At the PBE0-D3(BJ) level, the gas-phase reaction ZnMe(SMe) → ZnMe + SMe shows a Zn-S bond distance to the departing ligand in the reactant complex of 2.155 Å, a cumulative Wiberg-Mayer bond order of the leaving ligand to the remaining fragment of 0.53, a relaxed force constant of the dissociating bond of 209 N/m, a Q_Bader(L), L = leaving ligand, reactant geometry of -0.47 e and an electronic bond dissociation energy without fragment relaxation of 337 kJ mol⁻¹.

According to PBEsol + transition-state theory with r2SCAN vibrations, a Si vacancy in Pd2Si (P-62m) (remark: the same calculation in r2SCAN missed its lab check on diffusion in compounds; the barrier is too low for transition-state theory; the vibrations may not be converged with the k-points; the crystal distorts easily, so it may depend on the cell; may be far off, as the crystal is nearly unstable) has a log₁₀ of the defect's own diffusivity parallel to c (cm²/s, not multiplied by defect concentration) at 300 °C of -3.4.

According to r2SCAN meta-GGA, an O atom (neighbours Zn at 1.85 Å (which has 4 O), Ga at 1.91 Å (5 O), In at 2.21 Å (6 O); 2.18 Å from the defect) at an O vacancy holding one H (charge +1; as H on metal; the missing O was bonded to 1 In, 1 Ga and 2 Zn; nearest metals Ga at 1.9 Å, Zn at 2.1 Å, Zn at 2.5 Å, In at 2.6 Å and Ga at 3.5 Å) in amorphous InGaZnO4 cooled from the melt at 3 K/ps (remark: such values missed their lab check; a learned potential made the glass) has a ¹⁷O quadrupole coupling C_Q (eQV_zz/h) of -2.51 MHz and a quadrupolar asymmetry of 0.45.

According to RPBE//rev-vdW-DF2, an adlayer of SiCl on Mo(110) (1.12 nm² cell) has a mean formation energy per adsorbate at 3.6 per nm², referenced to SiH4(g), HCl(g) and H2(g) of -2.07 eV, a mean formation energy per adsorbate at 5.3 per nm², referenced to SiH4(g), HCl(g) and H2(g) of -1.95 eV, a mean formation energy per adsorbate at 7.1 per nm², referenced to SiH4(g), HCl(g) and H2(g) of -1.87 eV, a mean formation energy per adsorbate at 8.9 per nm², referenced to SiH4(g), HCl(g) and H2(g) of -1.57 eV and a mean formation energy per adsorbate at 10.7 per nm², referenced to SiH4(g), HCl(g) and H2(g) of -1.34 eV.

At the r2SCAN+rVV10 level, N2O adsorption on AlN(0001) covered by NH2 on 0.75 and NH3 on 0.25 of the top Al atoms (non-dissociative adsorption, θ = 1.00 nm⁻²) (remark: not checked against measurements; the slab has an unscreened polarization field) shows an adsorption energy, negative when adsorption is favourable of -0.22 eV.

At the HSE06 hybrid DFT level, F on O's site in amorphous In-Zn oxide (In:Zn = 5:1) (at an O site originally bonded to Zn at 2.07 Å, In at 2.16 Å, In at 2.19 Å, In at 2.33 Å) (remark: a learned potential made the glass; not checked against measurements; one site in one model; includes a lasting rearrangement of the glass) shows a (-1/+1) thermodynamic transition level below the conduction band edge of -1.17 eV.

According to PBE0-D3(BJ)//ωB97X-D3(BJ), the appearance of Br⁺ from gaseous PdOBr under electron impact (co-products: PdO + 2 e⁻) (remark: not checked against measurements) has a thermodynamic threshold energy at 0 K of 14.39 eV.

According to r2SCAN meta-GGA, hexagonal SiC (4H, P6₃mc) with 1.0×10²¹ B atoms/cm³ occupying 2.08% of the Si positions (periodic array of neutral dopants, site beside 4 C (hexagonal), at the undoped r2SCAN lattice, site symmetry 3m) (remark: not checked against measurements; another form is close in energy, and other methods may prefer it) has a mean nearest-neighbour distance of boron of 1.768 Å, a minimum nearest-neighbour distance of B of 1.765 Å, a largest first-shell B–neighbor separation of 1.777 Å, a distance of B from the ideal lattice position of 0.00 Å, an average bond length of the replaced host atom before doping of 1.888 Å and an average linear lattice strain if the cell were allowed to relax of -0.211 %.

According to scalar-relativistic ωB97M-V, a pair of neutral Ti and Cu atoms in vacuum (pair energy minus the sum of the isolated-atom energies, lowest state found) (remark: not checked against measurements) has an interaction energy ΔE_int at 0.5 Å of 1115.1 eV, an interaction energy ΔE_int at 0.6 Å of 576.3 eV, an interaction energy ΔE_int at 0.7 Å of 320.8 eV, an interaction energy ΔE_int at 0.8 Å of 190.5 eV, an interaction energy ΔE_int at 0.9 Å of 117.4 eV and an interaction energy ΔE_int at 1 Å of 72.92 eV.

At the r2SCAN+rVV10 level, the etch step (*O)3Si(OH) + HF(g) + H2O(g) → (*O)3SiF + H2O(g) + H2O(g) (HF replacing OH, with H2O as the proton's relay) on amorphous SiO2 with 1.4 free OH per nm² (at the Si that starts bonded to O at 1.62, O at 1.64, O at 1.64 and O at 1.66 Å, whose 1.62 Å bond breaks, 1.45 nm² cell) (remark: this method missed its lab check on barriers; one patch of a glass that a learned potential made; one site of one small amorphous model; other bonds change too; the surface is metastable, as it has a lower form) shows a relative TS energy (separated reactants = 0) of -0.54 eV, a reverse barrier height measured from the adsorbed product state of 0.76 eV and an overall activation energy (maximum energy rise from any state to any later state, desorption included) of 0.88 eV.

According to B3LYP-D4/C-PCM with no outer waters, aqueous [Ru(C2H3N3)(OH)(H2O)4]²⁺ (octahedral, doublet, ligand bound by 1 ring N, protonated at ring N; ligand, in any protonation state: 1,2,4-triazole) has a distance from the most positive H to its bonded O atom of 0.973 Å, a zero-point energy of 470.0 kJ mol⁻¹ and a number of atoms directly bonded to the ruthenium atom of 6.

At the RPBE on r2SCAN geometries level, Mo solute in TiN (Fm-3m) (element-rich limits at μi = μi(pure element) or where a vacancy formation energy reaches zero, other compounds neglected) (remark: the same calculation in r2SCAN missed its lab check) shows an activation energy for Ti-vacancy-mediated diffusion at equilibrium under Ti-rich conditions, referenced to the most stable site of 5.56 eV and an equilibrium activation energy Q for diffusion via Ti vacancies in the N-rich limit, measured from its lowest-energy site of 3.79 eV.